Simulation summary

With PET-OMAD-S (machine-learned potential), we obtain for LaZnGa3 in I4mm a volume of 19.2 Å³ per atom.
With MS0, we obtain for SrPt₂ZnAl in I4̄m2, No. 119 a volume of 19.6 Å³ per atom.
With r2SCAN+D3(BJ), we obtain for BeSe in P3̄m1, No. 164 a volume of 18.3 Å³ per atom.
With r2SCAN meta-GGA, we obtain for Ni6BSn2 in Fm-3m a volume of 12.0 Å³ per atom.
Calculations on KAgSiF₆ in P312, No. 149 with r2SCAN meta-GGA yield a volume of 15.8 Å³ per atom.
With DFT (PBEsol), we obtain for K₃NaTe₄O₁₀ in Pm, No. 6 a volume of 21.0 Å³ per atom.
With MS-B86bl, we obtain for TiPt2 in I4/mmm a volume of 15.4 Å³ per atom.
With HSE06 hybrid DFT, we obtain for SrMgZnGa₂ in I4̄m2, No. 119 ((110)-plane biaxial strain: -0.75%) a volume of 22.3 Å³ per atom.